Simulation summary

gallium(III) nitride (GaN), vacancy–Sn defect pair (V_Ga–Sn_Ga), charge -1, spin 1/2, about C1 symmetry, nucleus: Ga with 4 N at 1.92 to 1.96 Å, 1.92 Å from the atom with the most spin, the lower in isotropic coupling's size of 2 such | DD-PBE0 on HSE06 geometries | ⁶⁹Ga nuclear quadrupole coupling eQV_zz/h 13.7 MHz | net unpaired spin inside the atomic Voronoi polyhedron -0.004 electrons